Simulation summary

- MgCdSTe in P3m1, No. 156, +0.5% axial strain in the [0001] direction: r2SCAN meta-GGA lowest q = 0 optical phonon frequency ν_opt (minus sign if imaginary) 42.06 1/cm